First-principles data

At the RPBE level, Pb2BiTaO6 in P4/mmm shows a ΔE_f of -1.37 eV atom⁻¹.
According to MACE-MPA-0 (machine-learned potential), Sr2HfZrO6 in Pmna has a ΔE_f of -3.48 eV atom⁻¹.
At the DFT (PBEsol) level, ZrHf3Si8 in C222 shows a ΔE_f of -0.63 eV atom⁻¹.
At the DFT-LDA level, Sr2TeCl2 in Ibam (remark: doubtful: it includes the strain energy of another functional's geometry) shows a ΔE_f of -2.10 eV atom⁻¹.